Calculated properties

| Crystal | Functional | Remark | Result |
|---|---|---|---|
| SiI3/Mo(110) | optB88-vdW//rev-vdW-DF2 | the same calculation in rev-vdW-DF2 missed its lab check; some starts fell apart, so it may be short-lived | ΔE_form with HI, SiH4 and H2 gases as the energy reference -4.63 eV |
| CH2C(O)CHCHCHCH/Rh(111) | optB88-vdW//rev-vdW-DF2 | the same calculation in rev-vdW-DF2 missed its lab check | ΔE_form with CH4, H2O and H2 gases as the energy reference 5.09 eV |